Computed values

a Zn$_4$MgS$_3$Te$_2$(11$\bar{2}$0) slab [R3m] (film thickness 4.0 Å) was studied in HSE03, where its theoretical E$_g$^dir equals 3.593 eV.
A (11$\bar{2}$0)-oriented film of SnIn$_2$SrO$_6$ (approximately 11 Å thick, indexed in the ordered unit cell, with S on the outermost O sites) was studied in HSEsol, where its theoretical E$_g$^dir equals 2.660 eV.
An ultrathin sheet of Sn$_2$TiS$_2$Se$_4$ [C2/m] (2 ML) was studied in r²SCAN+D3(BJ), where its theoretical E$_g$^dir equals 0.624 eV.
Within DFT-HSE06, a SnMgGe$_2$O$_6$(001) slab [C2/c] (film thickness 5.4 Å) is found to have a theoretical E$_g$^dir of 4.633 eV.
AgScSrSSe$_2$ [Cmcm] was studied in DFT-HSE06, where its theoretical E$_g$^dir equals 2.265 eV.
an ordered LaP$_{0.2}$As$_{0.8}$(010) slab [Immm] (film thickness 12.2 Å) was studied in HISS, where its theoretical E$_g$^dir equals 0.295 eV.
Within HISS, the (010) surface of CaCuBi [Pnma] (9.2 Å film) is found to have a theoretical E$_g$^dir of 0.431 eV.
An ultrathin sheet of ZnTeMoO$_6$ [P2$_1$2$_1$2] (number of layers: 1) was studied in r²SCAN+D3(BJ), where its theoretical E$_g$^dir equals 3.494 eV.